K<sub>2</sub>Pt (space group #194) by hybrid DFT (HSE06) → calculated minimum direct band gap 1.96 eV
cadmium hafnate (space group #155) by DFT (r2SCAN) → calculated minimum direct band gap 3.00 eV